{"formula": "CoPdSn2Te2", "sg": "P21/c", "xc": "LDA", "heat of formation [eV per atom]": -0.36}